Computed values

DFT-r2SCAN gives an O atom (bonded to 2 In and 1 Zn; 3.49 Å from the defect) at interstitial H (charge -1; as H on metal; nearest metals Ga at 1.7 Å, Zn at 1.8 Å, Ga at 3.1 Å, In at 3.4 Å and In at 3.5 Å) in amorphous InGaZnO4 of low density (4.75 g/cm³) (remark: such values missed their lab check; a learned potential made the glass; usually not the lowest form at this charge) a nuclear quadrupole coupling constant C_Q of ¹⁷O of 4.23 MHz and an asymmetry parameter of the nuclear quadrupole interaction of 0.42.